ordered Hf0.4Zr0.6O2 (I4/mmm, #139), ε_biax = +2% in the (001) plane by PBE → hole mass (harmonic mean over directions) 0.711 m_e, mean in-plane stress, positive in tension 11.16 GPa
CaCN2 (R-3m), +1% biaxial strain in the (0001) plane, other dimensions held by r2SCAN → hole mass (harmonic mean over directions) 0.887 m_e, energy relative to the unstrained cell 1.271 meV/atom, mean in-plane stress, positive in tension 1.348 GPa
GeSiO4 (P21), at 4 GPa by PBEsol (remark: doubtful) → hole mass (harmonic mean over directions) 3.089 m_e
SrZnPF (P4/nmm, #129) by PBEsol (remark: doubtful) → hole mass (harmonic mean over directions) 0.421 m_e
HfSnS4 (Imma) by PBE (remark: doubtful) → hole mass (harmonic mean over directions) 0.451 m_e
Ba3WO6 (R-3), -0.8% biaxial strain in the (0001) plane by PBEsol (remark: doubtful) → hole mass (harmonic mean over directions) 3.359 m_e
ilmenite-type CaSnO3, at 6 GPa by PBE+D3(BJ) (remark: doubtful) → hole mass (harmonic mean over directions) 2.093 m_e
ZrSi4GeN8 (I-4, #82), (001)-plane biaxial strain: +1.6%, cell clamped out of plane by PBE (remark: doubtful) → hole mass (harmonic mean over directions) 2.174 m_e
Pb2HfGeN4 (Cm) by WC → hole mass (harmonic mean over directions) 0.832 m_e
cubic RbPbBr3 (Pm-3m, #221), at 6 GPa by SCAN → hole mass (harmonic mean over directions) 0.073 m_e
Al3P2As (I-4m2, #119) by PBE → hole mass (harmonic mean over directions) 0.306 m_e
Sr2BiTaO6 (Pmm2, #25), at 2 GPa by PBEsol (remark: doubtful) → hole mass (harmonic mean over directions) 1.188 m_e